Simulation summary

Within GGA-PBEsol, WCo$_2$ (I4/mmm, No. 139) is found to have an electronic DOS in a window of about ±0.2 eV centered on the Fermi energy of 1.394 states/eV per atom, a mean carrier speed at the Fermi energy of 1.901 10⁵ m/s and a highest spin magnetic moment among all atomic sites of 0.124 μ_B.
Na2Fe5Bi (Cmcm) was studied in GGA-PBE, where its formation energy equals 0.49 eV/atom.
SnCd$_7$S$_2$Se$_6$ (P4mm, No. 99) was studied in rev-vdW-DF2, where its electronic DOS in a window of about ±0.4 eV centered on the Fermi energy equals 0.153 states/eV per atom.
YSc$_2$GaN$_4$ (P2/m, No. 10) was studied in GGA-PBEsol, where its compression modulus equals 191 GPa.
Pb$_2$ZrHfO$_6$ (Pmm2, No. 25) was studied in optB88-vdW, where its m$_e$* equals 0.32 m₀.
Cu$_2$CdSnO$_4$ (P$\bar{3}$m1, No. 164) (under biaxial strain of +1% in the (10$\bar{1}$0) plane, other dimensions fixed) was studied in GGA-PBEsol, where its mean nearest-neighbour (NN) spacing equals 1.910 Å, its d$_{min}$(Cd–first shell) equals 2.282 Å and its maximum first-shell Cd–neighbour separation r$_{max}$ equals 2.290 Å.
Within B3LYP, Y$_2$ScAlO$_6$ (P$\bar{6}$m2, No. 187) (constrained to the La$_2$ScAlO$_6$ lattice) is found to have a theoretical E$_g$ of 5.03 eV.
CoCu$_4$ (R$\bar{3}$m, No. 166) was studied in PET-OMat-S (machine-learned potential), where its compression modulus equals 151 GPa.
Within revPBE+D3(BJ), Pb$_5$Hg$_3$S$_4$Se$_4$ (R3m, No. 160) is found to have a formation energy of -0.26 eV/atom.
SnSi4C5 (Cm) was studied in GFN1-xTB (tight binding), where its volume equals 11.6 Å^3/atom.
Within SevenNet-0 (machine-learned potential), yttrium niobate (YNbO$_4$) (P$\bar{1}$, No. 2) is found to have a modulus of rigidity (Hill average) of 33.39 GPa, a VRH Young's modulus of 90.69 GPa, an energy relative to the P$\bar{4}$m2 phase of -191.5 meV/atom, a Poisson's ratio (Voigt–Reuss–Hill average) of 0.358, a longitudinal acoustic velocity (polycrystalline average) of 5.356 km s⁻¹ and a S-wave velocity of the polycrystalline material of 2.518 km s⁻¹.
Within revPBE, BaSrTi$_2$Se$_6$ (P4/mmm, No. 123) is found to have a theoretical E$_g$ of 0.00 eV.
Within HSE06@PBE, Cd8S5Se3 (Pm) (+1% uniaxial strain along [001]) is found to have a theoretical E$_g$ of 1.74 eV.
Within GGA-PBEsol, HfSnO$_4$ (Pmmn, No. 59) is found to have a crystal density of 8.972 g/cm^3, a mean nearest-neighbour (NN) spacing of 2.040 Å, a lattice parameter a of 3.538 Å, a lattice constant b of 3.582 Å, a unit cell dimension c of 10.55 Å and a mean bond length between the Sn site and its 4 nearest neighbours of 2.048 Å.
A sheet of Bi3SbTe6 (+1.6% biaxial strain in its plane) was studied in PET-OMat-S (machine-learned potential), where its strain energy equals 3.266 meV/atom and its average in-plane stress (tensile positive) equals 0.946 N/m.
A 2D sheet of SnBiSbSe$_4$ was studied in DFT-LDA (remark: doubtful), where its ionization potential equals 5.56 eV.